Simulation summary

| Crystal | Space group | Case | Theory | Remark | Result |
|---|---|---|---|---|---|
| c-In$_{2}$O$_{3}$ | - | substitutional technetium impurity at the indium site (Tc$_{\mathrm{In}}$), indium site having 6 oxygen neighbours, mean distance 2.18 Å, excess of spin-up over spin-down worth 2 μB at charge +2 and 3 μB at charge +1, charge +2 relaxed to a metastable form | HSE06 hybrid DFT | - | trap level E$_{t}$ − E$_{v}$ (+2/+1) 0.89 eV; trap depth E$_{c}$ − E$_{t}$ (+2/+1) 1.72 eV |
| diamond cubic Si | Fd-3m | Bi on Si's site next to Bi on Si's site, net spin 0 μB at charge +2 and 1 μB at charge +1 | DD-r²SCAN | one charge is never the lowest (negative U); the pair isn't bound at some charges | trap level E$_{t}$ − E$_{v}$ (+2/+1) 0.76 eV; trap depth E$_{c}$ − E$_{t}$ (+2/+1) 0.39 eV |
| rutile (TiO$_{2}$) | - | titanium-site vacancy (V$_{\mathrm{Ti}}$), total magnetic moment 2 μB for q = 0 and 1 μB for q = -1 | r2SCAN meta-GGA | one charge is never the lowest (negative U); depends on the cell's size; this method missed its lab check | acceptor ionization energy (0/-1) 0.65 eV; trap depth E$_{c}$ − E$_{t}$ (0/-1) 1.57 eV |
| BiSbTe$_{3}$ | P2/m | interstitial tantalum (Ta$_{\mathrm{i}}$), atomically ordered alloy | DD-RSH-CAM | an unsure finite-size correction; a lower state may be missing; spin-orbit coupling matters here, and is left out; less sure for a partly filled d or f shell; a charge may not be stable; this method missed its lab check | trap level E$_{t}$ − E$_{v}$ (+5/+3) 0.02 eV; trap depth E$_{c}$ − E$_{t}$ (+5/+3) 0.45 eV; trap level E$_{t}$ − E$_{v}$ (+3/+2) 0.26 eV; trap depth E$_{c}$ − E$_{t}$ (+3/+2) 0.21 eV; trap level E$_{t}$ − E$_{v}$ (+2/+1) 0.30 eV; trap depth E$_{c}$ − E$_{t}$ (+2/+1) 0.18 eV |